Simulation summary

When LaNiAsN [P$\bar{6}$m2, #187] is calculated with r²SCAN, the formation energy per atom is -0.75 eV atom⁻¹. We ran r²SCAN+rVV10 on CsCuF4 [I4/mcm] and found that its formation energy per atom is -2.23 eV atom⁻¹. When YHSe [P$\bar{6}$m2, #187] is calculated with r²SCAN, the formation energy per atom is -1.66 eV atom⁻¹. When Cs2TeS2 [Imm2] is calculated with r²SCAN, the formation energy per atom is -0.98 eV atom⁻¹.